## BP (#194), under 2 GPa
DFT-HSE06 results
density of states within about 0.2 eV of the Fermi level: 0.199 states/eV per atom
mean Fermi velocity: 12.11 10⁵ m/s

## antiperovskite Ba3OSn (#221)
DFT-PBEsol results
remark: without LO-TO splitting
top optical phonon: 164 cm⁻¹

## Cs4H5K (#166)
r²SCAN+SOC results
volume: 30 Å³ per atom

## AgHfZn4 (#191)
DFT-PBEsol results
energy of formation: -0.2 eV per atom

## ZrPt2Ag (I4/mmm)
DFT-PBEsol results
lowest optical phonon at the zone centre (negative if imaginary): 119.5 cm⁻¹
resistivity from phonons at 300 K (in the basal plane): 11.31 μΩ cm
resistivity from phonons at 300 K (along c): 6.284 μΩ cm
electron-phonon coupling constant λ: 0.155
electrons' mean free path at 300 K: 17.33 nm

## MgSi2Y3 (#123)
DFT-PBEsol results
volume: 23 Å³ per atom

## Cd3Be3S2Se4 (P3m1)
vdW-DF3-opt1 results
hole mass (harmonic mean over directions): 0.472 m_e

## LT-GePtTi, under uniaxial strain of +1% in the [001] direction
DFT-PBEsol results
calculated band gap: 0.9 eV

## AlAsCdSe (#160)
DFT-HSE06 results
calculated band gap: 2.0 eV

## PtS3Se3Sn2 (#8)
DD-RSH-CAM results
calculated band gap: 1.7 eV

## BeFH (#24)
B1WC results
volume: 11 Å³ per atom

## Mn3Pb (#221)
DFT-PBEsol results
remark: not the ground state
energy of formation: 0.5 eV per atom